Formula	Symmetry	Case	Functional	Remark	Result
LuCuS2	P3m1	-	r2SCAN + SOC	-	intrinsic a-axis thermopower at 900 K -327 μV/K; Seebeck tensor component Scc at 900 K without doping 727 μV/K
ScNiF5	C2/c, no. 15	-	r2SCAN+U	-	avg. on-site spring constant k of Ni 252 N/m; avg. on-site spring constant k of Sc 288 N/m; avg. on-site spring constant k of F 128 N/m
SrCaTeSe	R3m	-	r2SCAN and r2SCAN+rVV10	-	highest polar longitudinal optical phonon frequency 235 cm^-1
HgCu2SiSe2S2	C2, no. 5	-	r2SCAN	-	maximum longitudinal piezoelectric coefficient e33* 0.43 C m⁻²; largest longitudinal piezoelectric modulus d 5.3 pC/N; maximum shear piezoelectric coefficient d 13.5 pC/N; absolute hydrostatic piezoelectric constant dh 0.9 pC/N; highest longitudinal piezoelectric coefficient g 40.3 mV m/N; largest squared thickness coupling factor 1.1 %
RuTiSr3O7	I4mm, no. 107	-	r2SCAN	-	magnetic moment per atom 0.2 μ_B/atom
NbSe2Br2	C2/m, no. 12	electrons in the conduction band	r2SCAN + SOC	The undoped crystal's own electrons and holes change the coefficient by 10 μV/K or more up to 10¹⁸ per cm³ at 900 K, and the second set's often at heavier doping and lower temperature too. Those values hang on the gap, and on giving electrons and holes the same relaxation time. r2SCAN usually makes a gap too narrow. HSE06 gives these bands a gap of 1.73 eV	Seebeck coefficient S at room temperature and doping concentration 1e+18 cm⁻³ -686 μV/K; Seebeck coefficient S at room temperature and doping concentration 1e+19 cm⁻³ -488 μV/K; Seebeck coefficient S at room temperature and doping concentration 1e+20 cm⁻³ -290 μV/K; Seebeck coefficient S at room temperature and doping concentration 1e+21 cm⁻³ -100 μV/K
CoZnSr3O6	C2/c, no. 15	temperature: 300 K	r2SCAN+U	-	upper cut-off frequency enclosing 50% of the integrated spectral thermal conductivity κ(ω) 64 cm^-1; upper cut-off frequency enclosing 90% of the integrated spectral thermal conductivity κ(ω) 177 cm^-1
AuAsS	Pca21, no. 29	electrons in the conduction band	r2SCAN + SOC	The undoped crystal's own electrons and holes change the coefficient by 10 μV/K or more up to 10¹⁸ per cm³ at 600 K and up to 10¹⁹ at 900 K, and the second set's often at heavier doping and lower temperature too. Those values hang on the gap, and on giving electrons and holes the same relaxation time. r2SCAN usually makes a gap too narrow. HSE06 gives these bands a gap of 0.84 eV	Seebeck coefficient S at room temperature and doping concentration 1e+18 cm⁻³ -440 μV/K; Seebeck coefficient S at room temperature and doping concentration 1e+19 cm⁻³ -247 μV/K; Seebeck coefficient S at room temperature and doping concentration 1e+20 cm⁻³ -91 μV/K; Seebeck coefficient S at room temperature and doping concentration 1e+21 cm⁻³ -40 μV/K